crystal & case & theory & remark & thermochemical threshold energy at 0 K [eV] \\
\hline
dissociative electron ionisation of isolated TaF2(OH) (products: TaF2, OH⁺, 2 e⁻) & - & PBE0-D3(BJ)//ωB97X-D3(BJ) & not checked against measurements; a ground state's spin is unsure & 18.27 \\
the gas-phase dissociative ionization e⁻ + InMe(OMe) → In(OMe) + CH3⁺ + 2 e⁻ & - & B2GP-PLYP-D3(BJ)//ωB97X-D3(BJ) & not checked against measurements & 10.32 \\
the gas-phase dissociative ionization e⁻ + WF5(NEt2) → WF4(NEt2)⁺ + F + 2 e⁻ & - & B2GP-PLYP-D3(BJ)//ωB97X-D3(BJ) & not checked against measurements & 11.98 \\
dipolar dissociation (DD) channel e⁻ + CF3Br → F⁻ + [CF2Br]⁺ + e⁻ (gas phase) & - & ωB97M-V//ωB97X-D3(BJ) & not checked against measurements & 10.17 \\
BF(NH2)⁺ + F + 2e⁻ channel in electron ionization of gaseous BF2(NH2) & - & B2GP-PLYP-D3(BJ)//ωB97X-D3(BJ) & not checked against measurements & 14.42 \\
the gas-phase dissociative electron attachment e⁻ + ZrCpH2 → ZrH2⁻ + Cp & - & ωB97M-V//ωB97X-D3(BJ) & not checked against measurements & 4.01 \\
the gas-phase dissociative ionization e⁻ + SnCl2(C2H4) → SnCl(C2H4) + Cl⁺ + 2 e⁻ & - & CCSD(T)//ωB97X-D3(BJ) & not checked against measurements & 16.66 \\
the gas-phase dissociative electron attachment e⁻ + FeOBr → FeO⁻ + Br & - & CCSD(T)//ωB97X-D3(BJ) & not checked against measurements; some of this molecule's thresholds have a large triples correction & 2.10 \\
gas-phase dissociative electron attachment e⁻ + MnCpF → MnCp + F⁻ & - & r2SCAN-D4//ωB97X-D3(BJ) & not checked against measurements & 2.10 \\
InFCl⁺ + F + 2e⁻ channel in electron ionization of gaseous InF2Cl & - & ωB97M-V//ωB97X-D3(BJ) & not checked against measurements & 12.92 \\
gas-phase ion-pair formation e⁻ + GeCl3(OMe) → GeCl3⁻ + OCH3⁺ (rearranged) + e⁻ & - & ωB97M-V//ωB97X-D3(BJ) & not checked against measurements & 6.87 \\
TiCl2(NH2)⁺ + Cl + 2e⁻ channel in electron ionization of gaseous TiCl3(NH2) & - & ωB97M-V//ωB97X-D3(BJ) & not checked against measurements & 12.06 \\
gas-phase ion-pair formation e⁻ + SbMe2(NCO) → SbMe2⁺ + NCO⁻ + e⁻ & - & CCSD(T)//ωB97X-D3(BJ) & not checked against measurements & 7.47 \\
GeH3⁻ formation from gaseous GeH(GeH3) by electron-induced ion-pair dissociation, leaving GeH⁺ & - & CCSD(T)//ωB97X-D3(BJ) & not checked against measurements & 8.49 \\
gas-phase dissociative ionization e⁻ + SiMe(OSiH3) → SiMe + SiH3O⁺ (rearranged) + 2 e⁻ & - & B2GP-PLYP-D3(BJ)//ωB97X-D3(BJ) & not checked against measurements & 11.54 \\
NO⁻ formation from gaseous Co(CO)2(NO)(PH3) by electron-induced ion-pair dissociation, leaving Co(CO)2(PH3)⁺ & - & PBE0-D3(BJ)//ωB97X-D3(BJ) & not checked against measurements & 8.18 \\
gas-phase dissociative ionization e⁻ + TaCl4(NMe2) → TaCl3(NMe2) + Cl⁺ + 2 e⁻ & - & r2SCAN-D4//ωB97X-D3(BJ) & not checked against measurements & 16.93 \\
gas-phase dissociative electron attachment e⁻ + SiMe3(NCO) → SiMe3⁻ + NCO & - & ωB97M-V//ωB97X-D3(BJ) & not checked against measurements & 4.50 \\
the gas-phase dissociative ionization e⁻ + SnEtCl3 → SnEtCl2⁺ + Cl + 2 e⁻ & - & B2GP-PLYP-D3(BJ)//ωB97X-D3(BJ) & not checked against measurements & 11.34 \\
dipolar dissociation (DD) channel e⁻ + ZnCl(OAc) → Cl⁻ + [Zn(OAc)]⁺ + e⁻ (gas phase) & - & B2GP-PLYP-D3(BJ)//ωB97X-D3(BJ) & not checked against measurements & 8.83 \\
gas-phase dissociative electron attachment e⁻ + Zr(vinyl)Cl3 → ZrCl3⁻ + C2H3 & - & B2GP-PLYP-D3(BJ)//ωB97X-D3(BJ) & not checked against measurements; a ground state's spin is unsure; spin-contaminated & 2.16 \\
dissociative attachment process e + PtOBr → Br⁻ + PtO in the gas phase & - & CCSD(T)//ωB97X-D3(BJ) & not checked against measurements; some of this molecule's thresholds have a large triples correction; a ground state's spin is unsure & -0.47 \\
dissociative ionization of gaseous C2F6 into C2F5 + F⁺ + 2 e⁻ by electron impact & parent molecule: hexafluoroethane & PBE0-D3(BJ)//ωB97X-D3(BJ) & - & 22.61 \\
gas-phase dissociative ionization e⁻ + YCp3 → YCp2⁺ + Cp + 2 e⁻ & - & ωB97M-V//ωB97X-D3(BJ) & not checked against measurements & 8.84 \\